Computed values

formula; system; functional; remark; result
gas-phase ligand-exchange reaction InH(CH₃)₂ + SiH₄ → InH₂(CH₃) + SiH₃CH₃; -; PW6B95-D3(BJ)//ωB97X-D3(BJ); not checked against measurements; enthalpic barrier at 298 K from infinitely separated reactants along the singlet reaction path 118.7 kJ mol⁻¹
gas-phase ligand-exchange reaction TaH₃(CH₃O)₂ + SiH₄ → TaH₄(CH₃O) + SiH₃OCH₃; -; PBE0-D3(BJ)//ωB97X-D3(BJ); "not checked against measurements; the saddle lies below the separated products"; enthalpic barrier at 298 K from infinitely separated reactants along the singlet reaction path 45.9 kJ mol⁻¹
gas-phase ligand-exchange reaction SiH₂I₂ + BCl₃ → SiHClI₂ + BHCl₂; -; CCSD(T)//ωB97X-D3(BJ); "not checked against measurements; its basis overbinds saddles with such heavy atoms, so the barrier is probably too low"; enthalpic barrier at 298 K from infinitely separated reactants along the singlet reaction path 94.1 kJ mol⁻¹
the gas-phase protolysis HfCl4 + CH3SH → Hf(CH3S)Cl3 + HCl; -; r2SCAN-D4//ωB97X-D3(BJ); "the same calculation in ωB97M-V missed its lab check on activation energies; the saddle lies below the separated products"; enthalpic barrier at 298 K from infinitely separated reactants along the singlet reaction path 45.5 kJ mol⁻¹
gas-phase protolysis Co(EtCp)2 + HI → Co(EtCp)I + EtCpH; EtCpH: 1-ethylcyclopentadiene; PW6B95-D3(BJ)//ωB97X-D3(BJ); the same calculation in ωB97M-V missed its lab check on activation energies; ΔH‡(298 K) from separated reactants on the quartet surface 62.6 kJ mol⁻¹
the gas-phase reaction Hf(CH3)2Cp2 + Si(NH2)4 → Hf(CH3)2(NH2)Cp + Si(NH2)3(cyclo[CHCHCHCHCH]); "second reactant: a molecular model of an amino group; surface modeled: silicon nitride"; PBE0-D3(BJ)//ωB97X-D3(BJ); "not checked against measurements; the saddle lies below the separated products; another of the model's groups binds in the highest saddle, which may lie too low; a lower saddle may exist"; enthalpic barrier at 298 K from infinitely separated reactants along the singlet reaction path 127.6 kJ mol⁻¹
the gas-phase protolysis MoO2BrI + HI → MoO2I2 + HBr; -; CCSD(T)//ωB97X-D3(BJ); "the same calculation in ωB97M-V missed its lab check on activation energies; its basis overbinds saddles with such heavy atoms, so the barrier is probably too low"; enthalpic barrier at 298 K from infinitely separated reactants along the singlet reaction path 47.9 kJ mol⁻¹
gas-phase abstraction pathway from In(CH₃)₃ + NH₂ to In(CH₂)(CH₃)₂ + NH₃; -; CCSD(T)//ωB97X-D3(BJ); "the same calculation in ωB97M-V missed its lab check on activation energies; its basis overbinds saddles with such heavy atoms, so the barrier is probably too low"; enthalpy of activation at 298 K (doublet pathway, from separated reactants) 12.5 kJ mol⁻¹
gas-phase proton-transfer reaction Sn(CH₃O)₃Cl + CH₃OH → Sn(CH₃O)₄ + HCl; -; PBE0-D3(BJ)//ωB97X-D3(BJ); "the same calculation in ωB97M-V missed its lab check on activation energies; the saddle lies below the separated products"; enthalpic barrier at 298 K from infinitely separated reactants along the singlet reaction path 35.9 kJ mol⁻¹
gas-phase ligand-exchange reaction TaH₃Cl₂ + SiH₄ → TaH₄Cl + SiH₃Cl; -; PW6B95-D3(BJ)//ωB97X-D3(BJ); "not checked against measurements; the saddle lies below the separated products"; enthalpic barrier at 298 K from infinitely separated reactants along the singlet reaction path 66.0 kJ mol⁻¹
gas-phase ligand-exchange reaction ZnCl₂ + SiH₂I₂ → ZnClI + SiH₂ClI; -; ωB97M-V//ωB97X-D3(BJ); not checked against measurements; enthalpic barrier at 298 K from infinitely separated reactants along the singlet reaction path 37.2 kJ mol⁻¹
gas-phase proton-transfer reaction MoOCl₄ + CH₃CH₂OH → MoO(CH₃CH₂O)Cl₃ + HCl; -; CCSD(T)//ωB97X-D3(BJ); "the same calculation in ωB97M-V missed its lab check on activation energies; its basis overbinds saddles with such heavy atoms, so the barrier is probably too low"; enthalpic barrier at 298 K from infinitely separated reactants along the singlet reaction path -4.0 kJ mol⁻¹
vapor-phase addition of HI to MoO₂(C5H7O2)2 to form MoO(C5H7O2)2(OH)I; acac: acetylacetonate; PW6B95-D3(BJ)//ωB97X-D3(BJ); not checked against measurements; enthalpic barrier at 298 K from infinitely separated reactants along the singlet reaction path 50.9 kJ mol⁻¹
gas-phase reaction CH2CHNCCH2 → CH2CNH + C2H2; -; ωB97M-V//PBE0-D3(BJ); this method missed its lab check on main-group barriers; activation enthalpy at 298 K (one step) 365.0 kJ mol⁻¹
gas-phase proton-transfer reaction TaBr₅ + CH₃SH → Ta(CH₃S)Br₄ + HBr; -; ωB97M-V//ωB97X-D3(BJ); this method missed its lab check on activation energies; enthalpic barrier at 298 K from infinitely separated reactants along the singlet reaction path 20.1 kJ mol⁻¹
gas-phase ligand exchange between SiH(CH₃)₂(N(CH₃)₂) and Al(CH₃)₃ to give Si(CH₃)₃(N(CH₃)₂) and AlH(CH₃)₂; -; r2SCAN-D4//ωB97X-D3(BJ); not checked against measurements; enthalpic barrier at 298 K from infinitely separated reactants along the singlet reaction path 58.6 kJ mol⁻¹
gas-phase protolysis Ru(MeCp)2 + N2H4 → Ru(NH2NH)(MeCp) + MeCpH; MeCpH: 1-methylcyclopentadiene; PW6B95-D3(BJ)//ωB97X-D3(BJ); "the same calculation in ωB97M-V missed its lab check on activation energies; the saddle lies below the separated products; part of the path wasn't followed, so the barrier may be higher"; enthalpic barrier at 298 K from infinitely separated reactants along the singlet reaction path 199.6 kJ mol⁻¹
vapor-phase silylation Cu(acac)2 + SiH₂Cl₂ → Cu(SiHCl₂)(acac) + Hacac; Hacac: acetylacetone (enol), acac: acetylacetonate; PBE0-D3(BJ)//ωB97X-D3(BJ); not checked against measurements; enthalpy of activation at 298 K (doublet pathway, from separated reactants) 117.0 kJ mol⁻¹
gas-phase proton-transfer reaction SiH₂Cl₂ + PH₃ → PH₂SiHCl₂ + H₂; -; PBE0-D3(BJ)//ωB97X-D3(BJ); the same calculation in ωB97M-V missed its lab check on activation energies; enthalpic barrier at 298 K from infinitely separated reactants along the singlet reaction path 198.0 kJ mol⁻¹
gas-phase exchange SiH(N(CH₃)₂)3 + SiH₂Cl₂ = SiHCl(N(CH₃)₂)2 + SiH₂ClN(CH₃)₂; -; r2SCAN-D4//ωB97X-D3(BJ); "not checked against measurements; part of the path wasn't followed, so the barrier may be higher"; enthalpic barrier at 298 K from infinitely separated reactants along the singlet reaction path 40.8 kJ mol⁻¹
gas-phase proton-transfer reaction Nb(OH)₂Cl₃ + H₂O → Nb(OH)₃Cl₂ + HCl; -; CCSD(T)//ωB97X-D3(BJ); "the same calculation in ωB97M-V missed its lab check on activation energies; its basis overbinds saddles with such heavy atoms, so the barrier is probably too low"; enthalpic barrier at 298 K from infinitely separated reactants along the singlet reaction path 7.7 kJ mol⁻¹
gas-phase reaction Ru(dmpd)2 + Si(NH2)4 → Ru(dmpd)(NH2) + Si(NH2)3(CH(C(CH2)(CH3))2); "second reactant: a molecular model of an amino group; surface modeled: silicon nitride; dmpd: 2,4-dimethylpentadienyl"; ωB97M-V//ωB97X-D3(BJ); "not checked against measurements; the saddle lies below the separated products; another of the model's groups binds in the highest saddle, which may lie too low; a lower saddle may exist"; enthalpic barrier at 298 K from infinitely separated reactants along the singlet reaction path 174.3 kJ mol⁻¹
gas-phase proton-transfer reaction Rh(OH)₂Cl + H₂O → Rh(OH)₃ + HCl; -; PW6B95-D3(BJ)//ωB97X-D3(BJ); "the same calculation in ωB97M-V missed its lab check on activation energies; the saddle lies below the separated products"; enthalpic barrier at 298 K from infinitely separated reactants along the singlet reaction path 54.1 kJ mol⁻¹
homogeneous gas reaction WO₂Cl₂ + H₂S → WO(OH)(SH)Cl₂ (addition route); -; PW6B95-D3(BJ)//ωB97X-D3(BJ); not checked against measurements; enthalpic barrier at 298 K from infinitely separated reactants along the singlet reaction path 62.9 kJ mol⁻¹